First-principles data

HISS predicts that the (100) facet of Nb3MoCN2 (#71) (film 6.5 angstroms in thickness) has a density of states within about 0.2 eV of the Fermi level of 0.354 states/eV per atom.

DFT (PBEsol) predicts that the (11-20) surface of ScAuIn (P-6m2) (4.7 Å film) (remark: doubtful) has a density of states within about 0.2 eV of the Fermi level of 1.337 states/eV per atom.

vdW-DF2 predicts that Mg3Au4Zn (P4/mmm) has a density of states within about 0.2 eV of the Fermi level of 0.263 states/eV per atom.

BEEF-vdW predicts that the (110) facet of SrPt2In2 (#12) (film 12.1 angstroms in thickness) has a density of states within about 0.2 eV of the Fermi level of 0.493 states/eV per atom.

DFT (PBEsol) gives the (110) facet of WPd3Cu2 (#123) (film 7.8 angstroms in thickness) (remark: doubtful) a density of states within about 0.2 eV of the Fermi level of 0.755 states/eV per atom.

DFT (PBEsol) predicts that SmTlTe2 (R-3m) has a density of states within about 0.2 eV of the Fermi level of 2.614 states/eV per atom, a mean Fermi velocity of 0.751 10⁵ m/s, a spin polarisation near the Fermi level of 90.69 % and a largest spin moment on one atom of 5.315 μB.

DFT (PBEsol) predicts that the (100) surface of Hf3CSb (Cmcm) (7.0 Å film) has a density of states within about 0.2 eV of the Fermi level of 0.731 states/eV per atom.

DFT (PBEsol) predicts that PdPtSb2 (P-3m1) has a density of states within about 0.2 eV of the Fermi level of 0.507 states/eV per atom and a mean Fermi velocity of 6.954 10⁵ m/s.